First-principles data

- MoSbAs₂₂Te₁₂Se₂₄ [Pm]: r2SCAN+rVV10 enthalpy of formation -0.11 eV atom⁻¹
- BaNi₅Ga₃ [Pmm2]: r2SCAN enthalpy of formation -0.29 eV atom⁻¹